Calculations on the adsorbed Ta(NH)I₃ species on the N-terminated (101̄1) facet of ε-phase TaN with rev-vdW-DF2 (remark: a pose with a barely broken bond is lower; some starts fell apart, so it may be short-lived) yield an intramolecular N–H bond length of the adsorbed species of 1.02 angstrom.